orthorhombic InBF4 in Pnma, v_F^× defect (site 1 of 3), 24-atom cell, from the pure elements / r²SCAN / defect formation energy: 6.1 eV
trigonal GaBBi2 in P3m1, Ga_i^× defect, 36-atom cell, from the pure elements / GGA-PBEsol (remark: doubtful: it includes the strain energy of another functional's geometry) / defect formation energy: 1.0 eV
rhombohedral Tl3AsSe3 in R3m, v_Se^× defect, 28-atom cell, from the pure elements / r²SCAN / defect formation energy: 1.6 eV
trigonal ordered Cd0.5Zn0.5O in P3m1, v_O^× defect (next to 4 Zn), 32-atom cell, from the pure elements / GGA-PBE / defect formation energy: 3.7 eV
cubic SrCl2, v_Cl^× defect, 24-atom cell, Sr-rich / r²SCAN / defect formation energy: 0.6 eV
monoclinic ordered Si0.5Ge0.125Sn0.375 in P2, v_Si^× defect (site 2 of 3), 32-atom cell, from the pure elements / r2SCAN+SOC (remark: doubtful: it includes the strain energy of another functional's geometry) / defect formation energy: 1.8 eV
Na3LiAl4O8 in C2, neutral O vacancy (site 3 of 4), 32-atom cell, from the pure elements / GGA-PBE (remark: doubtful: it includes the strain energy of another functional's geometry) / defect formation energy: 6.0 eV
triclinic Si2GeC in P1, v_C^× defect (site 2 of 3), 36-atom cell, from the pure elements / PBE+D3(BJ) (remark: doubtful: it includes the strain energy of another functional's geometry) / defect formation energy: 1.6 eV
KCrO2 in C2/m, neutral K vacancy, 32-atom cell, from the pure elements / GGA-PBE / defect formation energy: 0.3 eV
HfTi2TaSi8 in Pm, neutral Si vacancy (site 4 of 8), 24-atom cell, from the pure elements / GGA-PBE / defect formation energy: 0.9 eV
orthorhombic ordered W0.5Mo0.5Se2 in Pmma, v_Se^× defect (next to 1 Mo and 2 W), 24-atom cell, from the pure elements / MACE-MPA-0 (machine-learned potential) (remark: doubtful: it includes the strain energy of another functional's geometry) / defect formation energy: 2.7 eV
monoclinic ordered MoSe0.75S1.25 in Cm, v_Mo^× defect (site 1 of 4), 24-atom cell, from the pure elements / r2SCAN+D3(BJ) / defect formation energy: 5.7 eV
SnBiSbSe4 in R3m, neutral Sb vacancy, 28-atom cell, from the pure elements / rev-vdW-DF2 / defect formation energy: 1.4 eV
trigonal BaMg2Bi2 in P-3m1, v_Bi^× defect, under +1.5% of biaxial strain in the (0001) plane, 30-atom cell, from the pure elements / GGA-PBE (remark: doubtful) / defect formation energy: 2.8 eV
monoclinic In6PAs5 in Cm, v_As^× defect (site 5 of 5), 36-atom cell, from the pure elements / GGA-PBEsol / defect formation energy: 2.4 eV
trigonal Pt2Al3 in P-3m1, Pt_Al^× defect (6-fold site), under -0.8% of biaxial strain in the (0001) plane, 45-atom cell, Al-rich / GGA-PBEsol (remark: doubtful) / defect formation energy: 4.5 eV